When Sb6SeTe8 in C2/m is calculated with HSE06+D3, the calculated band-gap energy is 0.36 eV.